Simulation summary

CsMoAsO$_{6}$ (P4$_{3}$) / r2SCAN / net spin moment 0.00 Bohr magnetons per atom
NaYPt$_{2}$As$_{2}$ (P6$_{3}$/mmc) / r2SCAN / net spin moment 0.00 Bohr magnetons per atom
Zr$_{2}$BBr$_{2}$ (P$\bar{3}$m1) / rev-vdW-DF2 / net spin moment 0.00 Bohr magnetons per atom
NaLuSn (F-43m) / r2SCAN / net spin moment 0.00 Bohr magnetons per atom
CsAuS (Cmcm) / r2SCAN / net spin moment 0.00 Bohr magnetons per atom
ZrOsBe (Pnma) / PBEsol / net spin moment 0.00 Bohr magnetons per atom
Li$_{4}$MgSb$_{2}$ (P3m1) / r2SCAN / net spin moment 0.00 Bohr magnetons per atom
BeGeN$_{2}$ (Pmc2$_{1}$) / r2SCAN / net spin moment 0.00 Bohr magnetons per atom
Tc$_{2}$RhSi$_{2}$ (I4/mmm) / PBEsol / net spin moment 0.00 Bohr magnetons per atom
CsSbSe4 (C2/c) / r2SCAN+rVV10 / net spin moment 0.00 Bohr magnetons per atom
SnGeO$_{3}$ (P$\bar{3}$1m) / r2SCAN / net spin moment 0.00 Bohr magnetons per atom
Li$_{2}$Te$_{2}$O$_{5}$ (lithium ditellurite) (P2$_{1}$/c) / r2SCAN+rVV10 / net spin moment 0.00 Bohr magnetons per atom
Cs$_{2}$HgF$_{4}$ (I4/mmm) / r2SCAN / net spin moment 0.00 Bohr magnetons per atom
La$_{2}$InGe$_{2}$ (P4/mbm) / r2SCAN / net spin moment 0.00 Bohr magnetons per atom
α-PdBi$_{2}$ (C2/m) / r2SCAN+rVV10 / net spin moment 0.00 Bohr magnetons per atom
tolbachite (cupric chloride) / r2SCAN+rVV10 / net spin moment 0.00 Bohr magnetons per atom